Simulation summary

When ClF5 (I4) is calculated with diffusion Monte Carlo on cohesion (with LDA's fixed nodes, against r²SCAN+rVV10), the change in cohesive energy on going from DFT to diffusion QMC is -0.37 eV atom⁻¹.
When ammonium bromide (P-43m) is calculated with diffusion Monte Carlo on cohesion (with LDA's fixed nodes, against r²SCAN+rVV10), the change in cohesive energy on going from DFT to diffusion QMC is 0.02 eV atom⁻¹.
We ran diffusion Monte Carlo on cohesion (with LDA's fixed nodes, against r²SCAN+rVV10) on ordered BeSe0.5S0.5 (I-42d) and found that its change in cohesive energy on going from DFT to diffusion QMC is -0.29 eV atom⁻¹.
When PbFCl-type calcium hydride bromide is calculated with diffusion Monte Carlo on cohesion (with LDA's fixed nodes, against r²SCAN+rVV10), the change in cohesive energy on going from DFT to diffusion QMC is -0.12 eV atom⁻¹.
When LiBeSb (P63mc) is calculated with diffusion Monte Carlo on cohesion (with LDA's fixed nodes, against r²SCAN+rVV10), the change in cohesive energy on going from DFT to diffusion QMC is -0.25 eV atom⁻¹.
We ran diffusion Monte Carlo on cohesion (with LDA's fixed nodes, against r²SCAN) on magnesium orthotellurate (R-3) and found that its change in cohesive energy on going from DFT to diffusion QMC is -0.21 eV atom⁻¹.
We ran diffusion Monte Carlo on cohesion (with LDA's fixed nodes, against r²SCAN) on KMgAs (P4/nmm) and found that its change in cohesive energy on going from DFT to diffusion QMC is -0.05 eV atom⁻¹.
When MgBe2N2 (P-3m1) is calculated with diffusion Monte Carlo on cohesion (with LDA's fixed nodes, against r²SCAN), the change in cohesive energy on going from DFT to diffusion QMC is -0.21 eV atom⁻¹.
When LaBr2Cl (P21/m) is calculated with diffusion Monte Carlo on cohesion (with LDA's fixed nodes, against r²SCAN+rVV10), the change in cohesive energy on going from DFT to diffusion QMC is 0.07 eV atom⁻¹.
We ran diffusion Monte Carlo on cohesion (with LDA's fixed nodes, against r²SCAN) on cubic perovskite barium zirconium oxide and found that its change in cohesive energy on going from DFT to diffusion QMC is 0.06 eV atom⁻¹.
We ran diffusion Monte Carlo on cohesion (with LDA's fixed nodes, against r²SCAN) on Be6As3P (Ia-3) and found that its change in cohesive energy on going from DFT to diffusion QMC is -0.29 eV atom⁻¹.
We ran diffusion Monte Carlo on cohesion (with LDA's fixed nodes, against r²SCAN+rVV10) on BrF (Cmc21) and found that its change in cohesive energy on going from DFT to diffusion QMC is -0.16 eV atom⁻¹.
We ran diffusion Monte Carlo on cohesion (with LDA's fixed nodes, against r²SCAN) on NaLiSiF6 (P321) and found that its change in cohesive energy on going from DFT to diffusion QMC is 0.08 eV atom⁻¹.
When CaAs2O6 (P-31m) is calculated with diffusion Monte Carlo on cohesion (with LDA's fixed nodes, against r²SCAN+rVV10), the change in cohesive energy on going from DFT to diffusion QMC is -0.08 eV atom⁻¹.
We ran diffusion Monte Carlo on cohesion (with LDA's fixed nodes, against r²SCAN+rVV10) on selenious anhydride (P42/mbc) and found that its change in cohesive energy on going from DFT to diffusion QMC is -0.25 eV atom⁻¹.
When Sr3Al2P4 (C2/c) is calculated with diffusion Monte Carlo on cohesion (with LDA's fixed nodes, against r²SCAN), the change in cohesive energy on going from DFT to diffusion QMC is -0.10 eV atom⁻¹.
We ran diffusion Monte Carlo on cohesion (with LDA's fixed nodes, against r²SCAN+rVV10) on ClO2F (P1) and found that its change in cohesive energy on going from DFT to diffusion QMC is -0.31 eV atom⁻¹.
We ran diffusion Monte Carlo on cohesion (with LDA's fixed nodes, against r²SCAN+rVV10) on cristobalite-like boron orthophosphate and found that its change in cohesive energy on going from DFT to diffusion QMC is -0.12 eV atom⁻¹.
When bromine(V) fluoride (Cmc21) is calculated with diffusion Monte Carlo on cohesion (with LDA's fixed nodes, against r²SCAN+rVV10), the change in cohesive energy on going from DFT to diffusion QMC is -0.31 eV atom⁻¹.
We ran diffusion Monte Carlo on cohesion (with LDA's fixed nodes, against r²SCAN) on celestine (SrSO4) (Pnma) and found that its change in cohesive energy on going from DFT to diffusion QMC is -0.10 eV atom⁻¹.